DFT results

According to r²SCAN, an added Sn atom in a-SiN:H (H content 20 at.%) (charge 0, mean over cells) (remark: not checked against measurements; the glass is a bond-switching model; a lower path may be missing; the guest binds to a flaw of the glass in some cells) has a barrier to migrate 10 Å from its lowest site of 3.09 eV.
According to DD-PBE0 on r²SCAN geometries, an additional Cd atom in F-doped silica glass (SiOF) with 7% F (charge 0, mean over cells) (remark: not checked against measurements; the glass is a bond-switching model) has a barrier to migrate 10 Å from its lowest site of 1.61 eV.
At the r²SCAN+rVV10 on r²SCAN geometries level, Sc_i in amorphous Al2O3 (charge +3, mean over cells) (remark: not checked against measurements; a learned potential made the glass; a lower path may be missing) shows a barrier to migrate 10 Å from its lowest site of 3.99 eV.
At the HSE06 on r²SCAN geometries level, amorphous SiOCN with 11% H and one added Al atom (charge +1, mean over cells) (remark: not checked against measurements; the glass is a bond-switching model) shows a barrier to migrate 10 Å from its lowest site of 3.10 eV.
At the DD-PBE0 on r²SCAN geometries level, a single Co impurity in OSG (SiCOH) with a CH3/Si ratio of 1 (charge +1, mean over cells) (remark: not checked against measurements; the glass is a bond-switching model; a saddle is unconfirmed) shows a barrier to migrate 10 Å from its lowest site of 0.98 eV.
At the r²SCAN level, Al_i in amorphous LaAlO3 (charge +1, mean over cells) (remark: not checked against measurements; a learned potential made the glass; a saddle is unconfirmed) shows a barrier to migrate 10 Å from its lowest site of 3.44 eV.
According to DD-PBE0 on r²SCAN geometries, an extra In atom in amorphous Si3N4 (charge +1, mean over cells) (remark: not checked against measurements; a learned potential made the glass; the guest binds to a flaw of the glass in some cells; a lower path may be missing) has a barrier to migrate 10 Å from its lowest site of 5.39 eV.
According to DD-PBE0 on r²SCAN geometries, Zn_i in amorphous Al2SiO5 (charge +2, mean over cells) (remark: not checked against measurements; a learned potential made the glass) has a barrier to migrate 10 Å from its lowest site of 2.34 eV.
At the HSE06 on r²SCAN geometries level, Cu_i in amorphous Zn2SiO4 (charge +1, mean over cells) (remark: not checked against measurements; a learned potential made the glass) shows a barrier to migrate 10 Å from its lowest site of 1.35 eV.
According to HSE06 on r²SCAN geometries, Ru_i in amorphous Ta2O5 (charge 0, mean over cells) (remark: not checked against measurements; a learned potential made the glass) has a barrier to migrate 10 Å from its lowest site of 2.23 eV.
At the HSE06 on r²SCAN geometries level, an extra Cu atom in amorphous SiO2 (charge 0, mean over cells) (remark: not checked against measurements; a learned potential made the glass) shows a barrier to migrate 10 Å from its lowest site of 0.51 eV.
At the r²SCAN level, an extra Na atom in densified amorphous SiO2 (charge +1, mean over cells) (remark: not checked against measurements; the glass is a bond-switching model) shows a barrier to migrate 10 Å from its lowest site of 0.95 eV.
According to r²SCAN, an extra Cu atom in amorphous Y2Si2O7 (charge +1, mean over cells) (remark: not checked against measurements; a learned potential made the glass) has a barrier to migrate 10 Å from its lowest site of 1.54 eV.
At the HSE06 on r²SCAN geometries level, Al_i in amorphous HfSiO4 (charge +1, mean over cells) (remark: not checked against measurements; a learned potential made the glass) shows a barrier to migrate 10 Å from its lowest site of 2.54 eV.
According to r²SCAN+rVV10 on r²SCAN geometries, a single Bi impurity in OSG (SiCOH) with a CH3/Si ratio of 1 (charge 0, mean over cells) (remark: not checked against measurements; the glass is a bond-switching model) has a barrier to migrate 10 Å from its lowest site of 1.45 eV.
According to HSE06 on r²SCAN geometries, Li_i in amorphous Na2Si2O5 (charge +1, mean over cells) (remark: not checked against measurements; a learned potential made the glass) has a barrier to migrate 10 Å from its lowest site of 1.32 eV.
At the HSE06 on r²SCAN geometries level, Zn_i in amorphous Si4O5N2 (charge 0, mean over cells) (remark: not checked against measurements; a learned potential made the glass) shows a barrier to migrate 10 Å from its lowest site of 2.25 eV.
At the PBEsol on r²SCAN geometries level, Al_i in amorphous La2Si2O7 (charge +3, mean over cells) (remark: not checked against measurements; a learned potential made the glass; a lower path may be missing) shows a barrier to migrate 10 Å from its lowest site of 3.22 eV.
At the r²SCAN+rVV10 on r²SCAN geometries level, an extra Cu atom in borophosphosilicate glass with three B and two P to 14 Si (charge +1, mean over cells) (remark: not checked against measurements; the glass is a bond-switching model; a lower path may be missing) shows a barrier to migrate 10 Å from its lowest site of 1.69 eV.
According to HSE06 on r²SCAN geometries, interstitial Zn in borosilicate glass at 4 B : 15 Si (charge 0, mean over cells) (remark: not checked against measurements; the glass is a bond-switching model) has a barrier to migrate 10 Å from its lowest site of 1.21 eV.
According to DD-PBE0 on r²SCAN geometries, an extra Rb atom in amorphous InGaZnO4 (charge +1, mean over cells) (remark: not checked against measurements; a learned potential made the glass; a lower path may be missing) has a barrier to migrate 10 Å from its lowest site of 3.69 eV.
According to r²SCAN+rVV10 on r²SCAN geometries, Mg_i in amorphous Ta2O5 (charge +2, mean over cells) (remark: not checked against measurements; a learned potential made the glass) has a barrier to migrate 10 Å from its lowest site of 1.73 eV.